Calculated properties

gas-phase silylation Ni(tmeda)Cl2 + SiH2Cl2 → Ni(SiHCl2)(tmeda)Cl + HCl, tmeda: tetramethylethylenediamine | ωB97X-D3(BJ) | r(Ni–Si) for the bond formed in the first product 2.20 angstrom | BO_Mayer(Ni–Si) of the new bond in product 1 0.94 | q_Ni (Hirshfeld, product 1) -0.03 e | distance between the newly bonded H and Cl atoms in the second product 1.28 angstrom | Mayer bond order of the new H-Cl bond in the second product 0.99